Computed values

compound & case & method & remark & result \\
\hline
OCH$_3$-functionalized α-cristobalite SiO$_2$(101) (4.9 groups nm⁻²) & reaction Mo(CO)6 → Mo(CO)5* + CO, 1.63 nm² supercell, gas pressure 10 Pa & transition-state theory on rev-vdW-DF2//r2SCAN+rVV10 & this method missed its lab check on sticking probabilities; a lower, reacted state exists & log10(net TOF / s⁻¹) at 150 °C, without competing reactions -13.6; log10(net TOF / s⁻¹) at 250 °C, without competing reactions -11.1; log10(net TOF / s⁻¹) at 350 °C, without competing reactions -9.3; log10(net TOF / s⁻¹) at 450 °C, without competing reactions -8.0 \\
OH-terminated amorphous HfO$_2$ (6.7 OH nm⁻²) & reaction C8H17S* + H* → OctSH at a full inhibitor layer of 1-octanethiol (bound by OctSH + OH* → C8H17S* + H2O; 4.2 per nm²), slab cell with a surface area of 1.19 nm² & transition-state theory on optB88-vdW//r2SCAN+rVV10 & r2SCAN+rVV10 missed its lab check on layers' densities and losses; one patch of a glass that a learned potential made & E$_a$(forward, 250 °C) in the Arrhenius rate law 0.51 eV; log10 of the forward reaction rate constant in s⁻¹, T = 250 °C 8.5; log10 of the reverse rate constant in s⁻¹ at 250 °C 4.3; activation energy from the local Arrhenius slope for gaseous product desorption at 250 °C 1.79 eV; log10[k$_{des}$(product) (s⁻¹)] at 250 °C 2.7 \\
O-covered TiN(111) (1 ML O in the sites the next N layer would occupy), 1/3 of the O carrying H & reaction Mo(PhEt)2 → Mo(PhEt)* + PhEt (Mo(PhEt)2 = bis(ethylbenzene)molybdenum), 1.62 nm² supercell, gas pressure 10 Pa & transition-state theory on r2SCAN+rVV10 & this method missed its lab check on sticking probabilities; from a constrained structure, not a true saddle; its electronic state is in doubt; with estimated vibrations & log10(ν / s⁻¹) of the reaction out of the adsorbed state at 250 °C 13.4; log10 of the first-order rate constant for reaction of the adsorbed species, in s⁻¹, at 250 °C -14.8 \\
Si$_3$N$_4$ (amorphous, 4.3 F and 4.3 NH per nm² of surface) & reaction Ru(dmbd)(CO)3 → RuC9H10O3* (in which the surface's Si-N bond parts; Ru(dmbd)(CO)3 = tricarbonyl(2,3-dimethylbutadiene)ruthenium), slab cell with a surface area of 1.16 nm² & r2SCAN+rVV10 & one patch of a glass that a learned potential made; the slab has a lower form & transition-state Bader charge of the reacting Si atom 3.20 e; transition-state Bader charge of the reacting N atom -1.71 e; transition-state Bader charge of the reacting C atom 0.86 e; transition-state Bader charge of the reacting O atom -1.35 e \\